DFT results

Compound	Symmetry	System	Method	Remark	Result
LaNi$_4$Cu	P$\bar{6}$m2	ε_[0001] = +1%, uniaxial	GGA-PBEsol	-	N(E) within ~0.2 eV of E$_F$ 0.959 states/eV per atom; spin polarization ratio near the Fermi energy -24.06 %; largest on-site spin moment 0.132 Bohr magnetons; E$_{strained}$ − E$_{unstrained}$ 0.959 meV atom⁻¹; stress along the uniaxial loading direction (positive for tension) 1.989 GPa
IrCo$_3$	Pm$\bar{3}$m	with the lattice vectors of TiCo$_3$	PW91	-	N(E) within ~0.2 eV of E$_F$ 1.507 states/eV per atom; average electron speed at the Fermi level 2.985 10⁵ m/s; spin polarization ratio near the Fermi energy -6.59 %; largest on-site spin moment 1.184 Bohr magnetons
NbVP$_2$	Imm2	-	SCAN	doubtful	N(E) within ~0.2 eV of E$_F$ 0.218 states/eV per atom
W4Ag	I4/mmm	-	GGA-PBEsol	-	N(E) within ~0.2 eV of E$_F$ 0.892 states/eV per atom
RuNiGe$_2$	P2$_1$/m	(001) biaxial strain, ε = +2.4%	GGA-PBEsol	-	N(E) within ~0.2 eV of E$_F$ 0.420 states/eV per atom; E$_{strained}$ − E$_{unstrained}$ 11.61 meV atom⁻¹; average in-plane stress (tensile positive) 5.665 GPa
Ti$_2$AgIn	P4mm	-	GGA-PBE	-	N(E) within ~0.2 eV of E$_F$ 0.990 states/eV per atom; average electron speed at the Fermi level 2.584 10⁵ m/s
Ni$_3$AuCu$_2$Sn$_2$	Pm	(001) biaxial strain, ε = -1.2%	revPBE	-	N(E) within ~0.2 eV of E$_F$ 0.534 states/eV per atom; E$_{strained}$ − E$_{unstrained}$ 1.887 meV atom⁻¹; average in-plane stress (tensile positive) -0.447 GPa
niobium disulfide	P$\bar{3}$m1	-	r2SCAN+rVV10	-	N(E) within ~0.2 eV of E$_F$ 0.593 states/eV per atom; average electron speed at the Fermi level 4.540 10⁵ m/s
WVO$_4$	Cmmm	(001) biaxial strain, ε = -1%	GGA-PBE	-	N(E) within ~0.2 eV of E$_F$ 0.637 states/eV per atom; E$_{strained}$ − E$_{unstrained}$ 3.395 meV atom⁻¹; average in-plane stress (tensile positive) -4.794 GPa
Al$_2$Cu	P$\bar{3}$m1	-	MS2	-	N(E) within ~0.2 eV of E$_F$ 0.265 states/eV per atom; average electron speed at the Fermi level 9.489 10⁵ m/s
TaZr$_3$Si$_2$Ge$_2$	Pm	-	vdW-DF-cx	-	N(E) within ~0.2 eV of E$_F$ 0.426 states/eV per atom
CoNiAl$_2$	Pmm2	+1% [001] uniaxial strain, lateral dimensions fixed	SCAN	-	N(E) within ~0.2 eV of E$_F$ 0.520 states/eV per atom; average electron speed at the Fermi level 3.631 10⁵ m/s